DFT results

Crystal	Method	Remark	Result
Ru contact on α-Ga2O3(11-20)	r2SCAN meta-GGA	-	interfacial energy γ 3.04 J m-2
GaN/amorphous GexZr1−xO2 (x = 0.7) interface	r²SCAN with hybrid band edges	a learned potential made the glass	valence band offset (barrier for holes) 1.819 eV
1L-MoTe2/amorphous BexSr1−xO (x = 0.6) interface	dielectric-dependent PBE0	a learned potential made the glass; this method failed its lab check	calculated electronic band gap of the insulating layer 6.203 eV
monoclinic Y2SiO5(11-1) with a hcp Os(0001) overlayer	r²SCAN+rVV10	-	shortest interatomic distance across the interface 2.01 Å; interfacial dipole 2.02 eV